Simulation summary

When ordered GaTe₀.₅Se₀.₅ in P-6m2, #187 (under uniaxial strain of -1.6% in the [1-100] direction) is calculated with PBE+D3(BJ), the lattice parameter a is 3.890 Å, the c-axis length is 16.32 Å, the crystallographic density Dx is 5.320 g cm⁻³, the average nearest-neighbor distance is 2.505 Å, the minimum distance from Te to its nearest neighbors is 2.630 Å and the distance from tellurium to the furthest atom in its first coordination sphere is 2.637 Å.
In experiments on unstrained SiC (21R, R3m), a = 3.08, c = 52.89 Å. In experiments on unstrained SiC (phase not stated), the density is 3.21 g/cm³ (platelets). When 21R-SiC in R3m, #160 (under biaxial strain of -0.8% in the (0001) plane) is calculated with PBE, the lattice parameter a is 3.070 Å, the c-axis length is 53.22 Å, the crystallographic density Dx is 3.218 g cm⁻³, the average nearest-neighbor distance is 1.884 Å, the minimum distance from Si to its nearest neighbors is 1.883 Å and the distance from silicon to the furthest atom in its first coordination sphere is 1.901 Å.
When TiMoN₂ in R-3m, #166 (6 GPa) is calculated with PBE, the lattice parameter a is 2.989 Å, the c-axis length is 14.99 Å, the crystallographic density Dx is 7.379 g cm⁻³, the average nearest-neighbor distance is 2.110 Å, the minimum distance from Ti to its nearest neighbors is 2.088 Å and the distance from titanium to the furthest atom in its first coordination sphere is 2.088 Å.
When Ba₂TiSnO₆ in P4/mmm, #123 (under uniaxial strain of +1.2% in the [001] direction) is calculated with PBE, the lattice parameter a is 4.097 Å, the c-axis length is 8.280 Å, the crystallographic density Dx is 6.418 g cm⁻³, the average nearest-neighbor distance is 2.195 Å, the minimum distance from O to its nearest neighbors is 1.992 Å and the distance from oxygen to the furthest atom in its first coordination sphere is 2.148 Å.